{"compound": "ZnO", "system": "Co atom occupying a Zn lattice site (Co_Zn), charge +1, spin 2, about Cs symmetry, nucleus: Co with 4 O at 1.86 to 1.89 Å, part of the defect and with the most spin", "method": "DFT-HSE06", "site spin magnetisation (Voronoi-cell integration) [electrons]": 3.146, "net s-electron spin within the atom's projector augmented-wave sphere [electrons]": -0.002, "p contribution to the site's PAW-sphere spin magnetisation [electrons]": 0.069, "d contribution to the site's PAW-sphere spin magnetisation [electrons]": 3.031}
{"compound": "InGaZnO4", "space_group": "P2/m", "system": "interstitial F atom (F_i), Ga and Zn ordered in rows, charge +2, spin 3/2, about Cs symmetry, nucleus: In with 6 O at 2.14 to 2.25 Å, 6.61 Å from the atom with the most spin, mean of 2 alike", "method": "r2SCAN on HSE06 geometries", "site spin magnetisation (Voronoi-cell integration) [electrons]": -0.001}
{"compound": "Si", "system": "substitutional Pd dopant (Pd_Si), charge +1, spin 1/2, about C3v symmetry, nucleus: Si with 3 Si at 2.34 to 2.38 Å and 1 Pd at 2.38 Å, 3.99 Å from the atom with the most spin, mean of 3 alike", "method": "DD-PBE0 on HSE06 geometries", "site spin magnetisation (Voronoi-cell integration) [electrons]": 0.040}
{"compound": "3C-SiC", "space_group": "F-43m", "system": "Si-site vacancy (V_Si), 3C polytype, charge -1, spin 3/2, about Td symmetry, nucleus: Si with 4 C at 1.83 to 1.91 Å, 1.83 Å from the atom with the most spin, mean of 12 alike", "method": "r2SCAN on HSE06 geometries", "site spin magnetisation (Voronoi-cell integration) [electrons]": 0.005}
{"compound": "β-Ga2O3", "space_group": "C2/m", "system": "Zn atom occupying a Ga lattice site (Zn_Ga), charge +1, spin 1, on the Ga site with 4 O at a mean 1.84 Å, about Cs symmetry, nucleus: Ga with 6 O at 1.92 to 2.06 Å, 2.04 Å from the atom with the most spin, mean of 2 alike", "method": "r2SCAN on HSE06 geometries", "site spin magnetisation (Voronoi-cell integration) [electrons]": -0.006}
{"compound": "beta-Si3N4", "space_group": "P63/m", "system": "O on N's site next to P on Si's site, charge -1, spin 1/2, on the N site with 3 Si at a mean 1.73 Å, about C1 symmetry, nucleus: Si with 4 N at 1.73 to 1.75 Å, 2.88 Å from the atom with the most spin", "method": "DFT-HSE06", "remark": "this charge is never the stable one", "site spin magnetisation (Voronoi-cell integration) [electrons]": 0.016, "net s-electron spin within the atom's projector augmented-wave sphere [electrons]": 0.003, "p contribution to the site's PAW-sphere spin magnetisation [electrons]": 0.005, "d contribution to the site's PAW-sphere spin magnetisation [electrons]": 0.003}
{"compound": "monoclinic HfO2", "system": "C–Si defect pair (C_O–Si_Hf), charge +3, spin 1/2, on the O site with 3 Hf at a mean 2.08 Å, about C1 symmetry, nucleus: Hf with 7 O at 2.02 to 2.32 Å, 3.35 Å from the atom with the most spin", "method": "r2SCAN on HSE06 geometries", "site spin magnetisation (Voronoi-cell integration) [electrons]": 0.009}
{"compound": "α-quartz SiO2", "space_group": "P3221", "system": "C on O's site next to N on O's site, charge 0, spin 1/2, about C1 symmetry, nucleus: Si with 3 O at 1.61 to 1.63 Å and 1 N at 1.76 Å, 2.94 Å from the atom with the most spin", "method": "r2SCAN on HSE06 geometries", "site spin magnetisation (Voronoi-cell integration) [electrons]": 0.015}
{"compound": "zinc-blende Si0.5Ge0.5", "system": "vacancy–H defect pair (V_Si–H_i), an ordered alloy, charge -2, spin 1/2, about Cs symmetry, nucleus: Si with 4 Ge at 2.41 to 2.47 Å, 2.47 Å from the atom with the most spin, mean of 2 alike", "method": "PBEsol on HSE06 geometries", "site spin magnetisation (Voronoi-cell integration) [electrons]": 0.057}
{"compound": "alpha-Al2O3", "system": "P atom occupying an Al lattice site (P_Al), charge -3, spin 1/2, about C1 symmetry, nucleus: P with 2 O at 1.87 to 1.94 Å, part of the defect and with the most spin", "method": "DD-PBE0 on HSE06 geometries", "remark": "this charge is never the stable one", "site spin magnetisation (Voronoi-cell integration) [electrons]": 0.584}
{"compound": "sinoite (Si2N2O)", "system": "B–vacancy defect pair (B_Si–V_O), charge 0, spin 1/2, about C1 symmetry, nucleus: Si with 3 N at 1.73 to 1.74 Å, with the most spin", "method": "r2SCAN on HSE06 geometries", "site spin magnetisation (Voronoi-cell integration) [electrons]": 0.647}
{"compound": "ordered Hf0.5Zr0.5O2", "space_group": "Pc", "system": "Si atom occupying a Hf lattice site (Si_Hf), polar orthorhombic phase, Hf and Zr in alternate (001) planes, charge +1, spin 1/2, about C1 symmetry, nucleus: Hf with 7 O at 2.08 to 2.22 Å, 3.49 Å from the atom with the most spin", "method": "PBEsol on HSE06 geometries", "site spin magnetisation (Voronoi-cell integration) [electrons]": -0.001}
{"compound": "cassiterite (SnO2)", "system": "Mg atom occupying a Sn lattice site (Mg_Sn), charge +1, spin 3/2, about Cs symmetry, nucleus: Sn with 6 O at 2.06 to 2.10 Å, 4.26 Å from the atom with the most spin, mean of 2 alike", "method": "DD-PBE0 on HSE06 geometries", "remark": "a lower, rearranged state exists; the ground state is unsure", "site spin magnetisation (Voronoi-cell integration) [electrons]": 0.000}
{"compound": "bixbyite Y2O3", "system": "Y-site vacancy (V_Y), charge -2, spin 1/2, on the Y site with 6 O at a mean 2.28 Å, about C1 symmetry, nucleus: Y with 6 O at 2.11 to 2.41 Å, 2.41 Å from the atom with the most spin", "method": "PBEsol on HSE06 geometries", "remark": "this charge is never the stable one", "site spin magnetisation (Voronoi-cell integration) [electrons]": -0.006}